Calculated properties

[HSE06 on r²SCAN+rVV10 geometries] 2H-MoTe2:V (P63/mmc, 12.5% Mo-site substitution, [V] = 1.6×10²¹ cm⁻³), layered bulk, neutral dopants in a periodic supercell, undoped r2SCAN+rVV10 lattice parameters, without SOC (remark: not checked against measurements; the valence band edge is ill-defined): mean energy of the majority-spin V d level in the valence band (above the valence band edge) = -0.66 eV, bottom of the majority-spin V d level in the valence band (above the valence band edge) = -1.03 eV, top of the majority-spin V d level in the valence band (above the valence band edge) = -0.31 eV, filling of the majority-spin V d level in the valence band = 100 %, share on V of the majority-spin V d level in the valence band = 30 %